DFT results

We ran Boltzmann equation in PET-MAD, on a structure that the potential relaxed and DFT didn't on CuGaTeSe (Cc, monoclinic) (temperature: 300) and found that its MLIP-BTE ⟨κ_lat⟩ at 300 K is 7.47 W m⁻¹ K⁻¹, its phonon thermal conductivity in the direction of highest conductivity at 300 K from Boltzmann transport calculations with an ML potential is 8.01 W m⁻¹ K⁻¹, its min. principal κ_L (300 K, BTE, MLIP) is 7.18 W m⁻¹ K⁻¹, its anisotropy factor κ_lat(max)/κ_lat(min) at T = 300 K from the BTE with MLIP force constants is 1.11, its mean lattice contribution to the thermal conductivity at 300 K with all elements monoisotopic (Boltzmann equation, machine-learnt potential) is 7.56 W m⁻¹ K⁻¹ and its average phonon linewidth-to-frequency ratio at 300 K from the Boltzmann transport equation with a machine-learned interatomic potential is 1.72 %.
We ran r2SCAN on cubic HfO2 and found that its magnetic moment is 0.00 μB per atom.
When Nb2ReB2 (P4/mbm) is calculated with PBEsol with the coupling to phonons, the linear specific heat coefficient is 5.90 mJ/(mol K²).
We ran derived from AMSET without the carriers' screening of phonons (r2SCAN's bands fitted to HSE06's, with spin-orbit coupling), and from the phonons' Boltzmann equation (r2SCAN) on CuAu2TaTe4 (P-42c, tetragonal) and found that its dimensionless figure of merit at 600 K, optimised over electron concentration, with the phonon thermal conductivity scaled from 300 K is 0.54.